When an O vacancy defect complexed with O-site S in baddeleyite-type hafnium oxide (on the O site with 3 Hf neighbours at a mean 2.08 Å and the O site with 3 Hf neighbours at a mean 2.08 Å, net spin 0 μB at charge +2 and 1 μB at charge +1, in a metastable form at charge +1) is calculated with DFT-r2SCAN (remark: it has rearranged away from the named sites; from an extrapolated curve; such barriers missed their lab check, and real ones can be far lower), the classical capture barrier from the configuration-coordinate curves (electron capture at charge +2) is 0.01 eV.
We ran HISS on Si-site P in disilicon dinitride oxide (space group Cmc2_1) (net spin 0 μB at charge -1 and 1 μB at charge -2) (remark: it has rearranged away from the named sites; one charge is never the lowest (negative U); one vibration describes it poorly; the carrier changes its orbital on the way; such barriers missed their lab check, and real ones can be far lower) and found that its classical capture barrier from the configuration-coordinate curves (electron capture at charge -1) is 0.58 eV.
We ran DFT-HSE06 on Si-site Ge complexed with Si-site C in quartz (silica) (space group P3_221) (net spin 0 μB at charge 0 and 1 μB at charge -1) (remark: one charge is never the lowest (negative U); one vibration describes it poorly; from an extrapolated curve; such barriers missed their lab check, and real ones can be far lower) and found that its classical capture barrier from the configuration-coordinate curves (electron capture at charge 0) is 0.24 eV, its Marcus capture barrier (electron capture at charge 0) is 0.20 eV and its Marcus capture barrier (hole capture at charge -1) is 1.80 eV.
We ran HISS on Mg-site vanadium in magnesium oxide (space group Fm-3m) (net spin 0 μB at charge +3 and 1 μB at charge +2) (remark: the carrier changes its orbital on the way; such barriers missed their lab check, and real ones can be far lower) and found that its classical capture barrier from the configuration-coordinate curves (hole capture at charge +2) is 0.12 eV and its Marcus capture barrier (hole capture at charge +2) is 0.12 eV.
We ran DFT-HSE06 on a N interstitial defect in ordered Hf0.5Zr0.5O2 (space group Pc) (net spin 1 μB at charge +2 and 0 μB at charge +1, in a metastable form at charge +1) (remark: the host also self-traps holes; from an extrapolated curve; such barriers missed their lab check, and real ones can be far lower) and found that its classical capture barrier from the configuration-coordinate curves (hole capture at charge +1) is 0.00 eV.
We ran DFT-r2SCAN on a S substitutional complexed with a Pt substitutional in silicon-I (net spin 1 μB at charge +1 and 2 μB at charge 0) (remark: the spin is unsure; from an extrapolated curve; such barriers missed their lab check, and real ones can be far lower) and found that its classical capture barrier from the configuration-coordinate curves (electron capture at charge +1) is 0.10 eV and its Marcus capture barrier (electron capture at charge +1) is 0.11 eV.
When a Si antisite on the Hf site in zircon-type hafnium silicate (net spin 1 μB at charge -1 and 0 μB at charge -2) is calculated with HISS (remark: such barriers missed their lab check, and real ones can be far lower), the classical capture barrier from the configuration-coordinate curves (electron capture at charge -1) is 0.02 eV and the Marcus capture barrier (electron capture at charge -1) is 0.01 eV.
We ran DD-r2SCAN on a Ga vacancy defect complexed with Ga-site Be in wurtzite gallium nitride (space group P6_3mc) (net spin 2 μB at charge 0 and 3 μB at charge -1) (remark: the same atoms are lower as another defect; may be a broken-symmetry spin state; the spin is unsure; the carrier changes its orbital on the way; from an extrapolated curve; such barriers missed their lab check, and real ones can be far lower) and found that its classical capture barrier from the configuration-coordinate curves (hole capture at charge -1) is 0.24 eV.
When Y-site Zn in cubic yttrium oxide (on the Y site with 6 O neighbours at a mean 2.28 Å, net spin 0 μB at charge -1 and 1 μB at charge -2) is calculated with DD-r2SCAN (remark: it has rearranged away from the named sites; one charge is never the lowest (negative U); one vibration describes it poorly; such barriers missed their lab check, and real ones can be far lower), the classical capture barrier from the configuration-coordinate curves (electron capture at charge -1) is 0.29 eV.
We ran DFT-r2SCAN on Zn-site Au in B4 zinc oxide (net spin 1 μB at charge 0 and 0 μB at charge -1) (remark: from an extrapolated curve; such barriers missed their lab check, and real ones can be far lower) and found that its classical capture barrier from the configuration-coordinate curves (hole capture at charge -1) is 0.03 eV.
When Hg on Ti's site in rutile TiO2 (space group P42/mnm) (net spin 0 μB at charge +2 and 1 μB at charge +1) is calculated with DD-r2SCAN (remark: one charge is never the lowest (negative U); depends on the cell's size; such barriers missed their lab check, and real ones can be far lower), the classical capture barrier from the configuration-coordinate curves (electron capture at charge +2) is 0.52 eV and the Marcus capture barrier (electron capture at charge +2) is 0.64 eV.
We ran DD-r2SCAN on an O vacancy defect complexed with O-site C in monoclinic gallium oxide (on the O site with 3 Ga neighbours at a mean 1.91 Å and the O site with 4 Ga neighbours at a mean 2.01 Å, net spin 1 μB at charge -1 and 0 μB at charge -2, in a metastable form at charge -2) (remark: one charge is never the lowest (negative U); such barriers missed their lab check, and real ones can be far lower) and found that its classical capture barrier from the configuration-coordinate curves (electron capture at charge -1) is 0.03 eV and its Marcus capture barrier (electron capture at charge -1) is 0.03 eV.